First-principles data

We ran HSE06 on As on Al's site in α-Al2O3 (space group R-3c) (net spin 1 μB at charge -3 and 0 μB at charge -4, in a metastable form at charge -4) (remark: one charge is never the lowest (negative U); an unsure charge correction; such barriers missed their lab check, and real ones can be far lower) and found that its E$_{b}$,n (classical, CC diagram, q = -3 before capture) is 0.17 eV and its nonradiative electron capture barrier in the Marcus approximation, charge state -3 before capture is 0.16 eV.
We ran r2SCAN on oxygen-site arsenic in bixbyite In$_{2}$O$_{3}$ (net spin moment: 1 μB for charge +4, 0 μB for charge +3) (remark: it has rearranged away from the named sites; one charge is never the lowest (negative U); from an extrapolated curve; such barriers missed their lab check, and real ones can be far lower) and found that its E$_{b}$,n (classical, CC diagram, q = +4 before capture) is 0.01 eV.
When silicon-site carbon adjacent to silicon-site titanium in beta-Si$_{3}$N$_{4}$ (N↑ − N↓ equivalent to 1 μB at q = -1 and 0 μB at q = -2, higher-lying local minimum at q = -2) is calculated with r2SCAN (remark: it has rearranged away from the named sites; a lower electronic state was found; one vibration describes it poorly; from an extrapolated curve; such barriers missed their lab check, and real ones can be far lower), the height of the crossing point above the initial-state minimum in the configuration coordinate diagram, hole capture at q = -2 is 1.66 eV.
When aluminum-site scandium adjacent to an aluminum vacancy in wurtzite AlN (space group P6$_{3}$mc, #186) (net spin moment: 2 μB for charge -1, 1 μB for charge -2) is calculated with DD-r²SCAN (remark: from an extrapolated curve; such barriers missed their lab check, and real ones can be far lower), the E$_{b}$,n (classical, CC diagram, q = -1 before capture) is 2.49 eV and the height of the crossing point above the initial-state minimum in the configuration coordinate diagram, hole capture at q = -2 is 1.67 eV.
When carbon-site oxygen adjacent to hydrogen in an interstitial position in 4H-SiC (at the h site of C, total magnetic moment 0 μ_B for q = +3 and 1 μ_B for q = +2) is calculated with r2SCAN (remark: one charge is never the lowest (negative U); the pair isn't bound at some charges; one vibration describes it poorly; such barriers missed their lab check, and real ones can be far lower), the height of the crossing point above the initial-state minimum in the configuration coordinate diagram, hole capture at q = +2 is 0.01 eV and the Marcus hole-capture barrier, q = +2 is 0.01 eV.
When oxygen-site nitrogen adjacent to a zinc vacancy in wurtzite ZnO (net spin moment: 2 μB for charge -1, 1 μB for charge -2) is calculated with HSE06 (remark: one charge is never the lowest (negative U); the carrier changes its orbital on the way; such barriers missed their lab check, and real ones can be far lower), the E$_{b}$,n (classical, CC diagram, q = -1 before capture) is 0.01 eV, the nonradiative electron capture barrier in the Marcus approximation, charge state -1 before capture is 0.03 eV and the Marcus hole-capture barrier, q = -2 is 0.14 eV.
When hafnium-site silver in ordered Hf$_{0.5}$Zr$_{0.5}$O$_{2}$ (space group Pc, #7) (net spin moment: 1 μB for charge 0, 0 μB for charge -1) is calculated with DD-r²SCAN (remark: from an extrapolated curve; such barriers missed their lab check, and real ones can be far lower), the E$_{b}$,n (classical, CC diagram, q = 0 before capture) is 2.04 eV.
When Zn on Si's site next to interstitial O in diamond cubic Si (space group Fd-3m) (net spin 1 μB at charge -1 and 0 μB at charge -2) is calculated with r2SCAN (remark: the pair isn't bound at some charges; one vibration describes it poorly; such barriers missed their lab check, and real ones can be far lower), the E$_{b}$,n (classical, CC diagram, q = -1 before capture) is 0.11 eV, the nonradiative electron capture barrier in the Marcus approximation, charge state -1 before capture is 0.04 eV and the Marcus hole-capture barrier, q = -2 is 0.21 eV.
When hafnium-site tungsten in polar orthorhombic HfO$_{2}$ (space group Pca2$_{1}$, #29) (net spin moment: 0 μB for charge -4, 1 μB for charge -5) is calculated with HSE06 (remark: one charge is never the lowest (negative U); an unsure charge correction; such barriers missed their lab check, and real ones can be far lower), the E$_{b}$,n (classical, CC diagram, q = -4 before capture) is 0.13 eV and the nonradiative electron capture barrier in the Marcus approximation, charge state -4 before capture is 0.13 eV.
When Al on Ga's site next to a vacancy of Zn in InGaZnO4 (space group P2/m) (with its cations ordered, net spin 1 μB at charge -1 and 0 μB at charge -2) is calculated with HSE06 (remark: one charge is never the lowest (negative U); the carrier changes its orbital on the way; from an extrapolated curve; such barriers missed their lab check, and real ones can be far lower), the height of the crossing point above the initial-state minimum in the configuration coordinate diagram, hole capture at q = -2 is 0.00 eV.
We ran HISS on titanium-site palladium in tetragonal TiSrO$_{3}$ (net spin moment: 1 μB for charge -1, 2 μB for charge -2) (remark: the carrier changes its orbital on the way; depends on the cell's size; may include a distortion of the host itself; from an extrapolated curve; such barriers missed their lab check, and real ones can be far lower) and found that its height of the crossing point above the initial-state minimum in the configuration coordinate diagram, hole capture at q = -2 is 0.30 eV.
When oxygen-site carbon adjacent to an oxygen vacancy in monoclinic Ga$_{2}$O$_{3}$ (4-fold Ga-coordinated O site (mean distance 2.01 Å) and 3-fold Ga-coordinated O site (mean distance 1.87 Å), total magnetic moment 1 μB for q = +3 and 0 μB for q = +2) is calculated with HSE06 (remark: one charge is never the lowest (negative U); the pair isn't bound at some charges; such barriers missed their lab check, and real ones can be far lower), the E$_{b}$,n (classical, CC diagram, q = +3 before capture) is 0.65 eV and the nonradiative electron capture barrier in the Marcus approximation, charge state +3 before capture is 0.68 eV.